Computed values

Compound & Symmetry & Case & Theory & Mean distance to the nearest neighbour [Å] & Distance between the film's outermost nuclei [Å] & Shortest distance between two atoms [Å] \\
\hline
(11$\bar{2}$0) GaIn$_{2}$AsSb$_{2}$ surface & No. 156 & 4.4 Å thin film & r²SCAN & 2.612 & 3.127 & 2.593 \\